Simulation summary

When CdZn₂O₃ in Imm2 (gap: own, wavelength: 1390, thickness: 500) is calculated with r2SCAN+rVV10 with independent particles and r2SCAN+rVV10's gap, at long wavelengths, the static refractive index in the independent-particle approximation is 2.42 and the independent-particle birefringence Δn in the long-wavelength limit is 0.037.